First-principles data

Q: What does PBEsol give for intermetallic Zr₃Al (space group Pm3̄m) (remark: not checked against measurements)?
A: The Drude plasma frequency squared, (ħω_p,D)² is 14.4 eV².